First-principles data

Compound & System & Method & Remark & Result \\
\hline
a 4-atom Nb cluster on bare β-Si3N4(0001) & lowest heaped or upright form & r²SCAN+rVV10 & an atom lies within the surface; the surface is metastable, as it has a lower form & smallest Nb-Nb separation within the cluster 2.56 angstrom; closest contact with a surface N atom 2.15 angstrom; net atomic charge summed over the cluster, Bader method 3.30 e; ms of the cluster (Hirshfeld, net) 0.0 μB; E_adh (vs. isolated cluster at its as-adsorbed geometry, positive if bound) 15.38 eV \\
6-atom Nb cluster on TiN(111) capped by 1 ML O occupying the N sites of the following layer & energetically best mounded or standing shape & r²SCAN+rVV10 & an idealized termination & smallest Nb-Nb separation within the cluster 2.23 angstrom; closest contact with a surface O atom 2.05 angstrom; net atomic charge summed over the cluster, Bader method 3.55 e; ms of the cluster (Hirshfeld, net) 0.0 μB; E_adh (vs. isolated cluster at its as-adsorbed geometry, positive if bound) 9.62 eV \\
Nb_4 on Si(111):CH₃, one CH₃ per outermost Si atom & most stable flat-lying geometry & r²SCAN+rVV10 & may include a change of the surface itself & smallest Nb-Nb separation within the cluster 2.31 angstrom; closest contact with a surface H atom 2.27 angstrom; net atomic charge summed over the cluster, Bader method 0.33 e; ms of the cluster (Hirshfeld, net) 1.9 μB; E_adh (vs. isolated cluster at its as-adsorbed geometry, positive if bound) 1.04 eV \\
a 4-atom Nb cluster on bare β-Mo2N(001) & lowest heaped or upright form & DFT-PBEsol & - & smallest Nb-Nb separation within the cluster 2.27 angstrom; closest contact with a surface N atom 2.10 angstrom; net atomic charge summed over the cluster, Bader method 1.17 e; ms of the cluster (Hirshfeld, net) 0.0 μB; E_adh (vs. isolated cluster at its as-adsorbed geometry, positive if bound) 10.81 eV \\